DFT results

GaAlSb2 [P-4m2], Pt on Al's site, an ordered alloy
functional: hybrid DFT (HSE06)
distance from the Pt atom to its nearest neighbour, Sb (charge +1): 2.57 Å
displacement of the Pt atom from the lattice site (charge +1): 0.16 Å
distance from the Pt atom to its nearest neighbour, Sb (charge 0): 2.57 Å
displacement of the Pt atom from the lattice site (charge 0): 0.14 Å
distance from the Pt atom to its nearest neighbour, Sb (charge -1): 2.57 Å
displacement of the Pt atom from the lattice site (charge -1): 0.08 Å